First-principles data

Calculations on kieserite-type FeSO<sub>4</sub>·H<sub>2</sub>O with r²SCAN+D4 yield an elastic constant C33 of 72.1 GPa, an elastic constant C44 of 25.0 GPa and an elastic constant C66 of 28.3 GPa.

Calculations on gamma'-MoC (P6<sub>3</sub>/mmc) with PBE+D3 yield an elastic constant C33 of 489 GPa, an elastic constant C44 of 190 GPa and an elastic constant C66 of 177 GPa.

With rev-vdW-DF2, we obtain for BiCuOSe (P4/nmm) an elastic constant C33 of 95.3 GPa, an elastic constant C44 of 29.0 GPa and an elastic constant C66 of 42.0 GPa.

With r²SCAN0, we obtain for KPb<sub>2</sub>Cl<sub>5</sub> (P2<sub>1</sub>/c) (remark: it relaxed far from the starting structure) an elastic constant C33 of 40.7 GPa, an elastic constant C44 of 12.7 GPa and an elastic constant C66 of 15.1 GPa.

Calculations on hcp Cd (P6<sub>3</sub>/mmc) with revPBE+D3 yield an elastic constant C33 of 62.5 GPa, an elastic constant C44 of 19.9 GPa and an elastic constant C66 of 31.1 GPa. Experimentally, Cd (P63/mmc) has a C33 of 51.3 GPa (hexagonal, single crystal, 293 K, isothermal), a C44 of 20.4 GPa (single crystal, 298 K) and a C66 of 37.4 GPa (hcp, single crystal, 298 K).

With r²SCAN+D4, we obtain for Si<sub>2</sub>ON<sub>2</sub> (Cmc2<sub>1</sub>) an elastic constant C33 of 337 GPa, an elastic constant C44 of 145 GPa and an elastic constant C66 of 79.0 GPa.

With LAK, we obtain for AlTi<sub>4</sub>N<sub>3</sub> (P6<sub>3</sub>/mmc) an elastic constant C33 of 392 GPa, an elastic constant C44 of 171 GPa and an elastic constant C66 of 162 GPa.

Calculations on δ-VN with r²SCAN0 yield an elastic constant C33 of 648 GPa, an elastic constant C44 of 174 GPa and an elastic constant C66 of 174 GPa. In the lab, VN (cubic, Fm-3m) shows a C44 of 132 GPa (epitaxial single-crystal film on MgO(001), 2.6 um thick, SAW velocity directional variation).

Calculations on cubic ScF<sub>3</sub> with SCAN yield an elastic constant C33 of 275 GPa, an elastic constant C44 of 19.3 GPa and an elastic constant C66 of 19.3 GPa.

Calculations on chalcopyrite ZnSnAs<sub>2</sub> with PBE yield an elastic constant C33 of 81.8 GPa, an elastic constant C44 of 40.0 GPa and an elastic constant C66 of 40.0 GPa.

With BEEF-vdW, we obtain for PrFe<sub>4</sub>P<sub>12</sub> (Im-3) an elastic constant C33 of 313 GPa, an elastic constant C44 of 114 GPa and an elastic constant C66 of 114 GPa.

Calculations on Pd with revPBE yield an elastic constant C33 of 180 GPa, an elastic constant C44 of 68.1 GPa and an elastic constant C66 of 68.1 GPa. As measured, it has a C44 of 72 GPa (fcc, 300 K).

Calculations on Cr<sub>3</sub>C<sub>2</sub> (Pnma) with vdW-DF-cx yield an elastic constant C33 of 534 GPa, an elastic constant C44 of 245 GPa and an elastic constant C66 of 258 GPa.

With r²SCANh, we obtain for rock salt AgBr (Fm-3m) an elastic constant C33 of 65.1 GPa, an elastic constant C44 of 7.9 GPa and an elastic constant C66 of 7.9 GPa. Experiment gives AgBr (Fm-3m) a C44 of 7.2 GPa (single crystal, 293 K, ultrasonic).

Calculations on fcc PdH with r²SCAN+rVV10 yield an elastic constant C33 of 224 GPa, an elastic constant C44 of 65.9 GPa and an elastic constant C66 of 65.9 GPa.

Calculations on Pt with vdW-DF2 yield an elastic constant C33 of 202 GPa, an elastic constant C44 of 27.1 GPa and an elastic constant C66 of 27.1 GPa. Experimentally, it has a C44 of 77 GPa (fcc).